Simulation summary

Calculations on a neutral vacant copper site (Va_Cu) (site 3 of 6) in intermetallic Cu11Ga3 (#6) (periodic cell with 28 atoms) with DFT-PBEsol yield a density of states within about 0.4 eV of the Fermi energy of 0.308 states/eV per atom.
With SG4, we obtain for a zirconium atom occupying a niobium lattice site (Zr_Nb) (7-fold site) in Nb3B4 (niobium boride) (#12) (on 1 of 15 sublattice sites) a density of states within about 0.4 eV of the Fermi energy of 0.291 states/eV per atom.